PET-OMat-S (machine-learned potential) run on Fe4Co5Ni (P4/mmm, No. 123) finished: bulk elastic modulus = 178 GPa
PET-OMat-S (machine-learned potential) run on YScN2 (Cm, No. 8) finished: volume = 13.2 Å^3/atom